Computed values

| Formula | System | Functional | Remark | ω_harm [cm^-1] |
|---|---|---|---|---|
| OH-terminated α-cristobalite SiO2(101) with 4.9 single Si-OH groups per nm² | loss peak (mostly the O-H stretch of weakly hydrogen-bonded OH bonded to Si) in the infrared difference spectrum (after less before, reacting groups only, field normal to the surface, 20 cm-1 line width) of the step O-SiMe3* + Sn(NMe2)4 → O-Sn(NMe2)3* + SiMe3(NMe2) (earlier: SiMe3(NMe2) binds at O-H and loses NMe2 as HNMe2), 1.6 nm² cell | r²SCAN+rVV10 | such values missed their lab check in r2SCAN+rVV10; the product may have lower forms | 3695 |